Li2In2GeSe6 in Cc
functional: PBE0
energy of formation: -0.82 eV per atom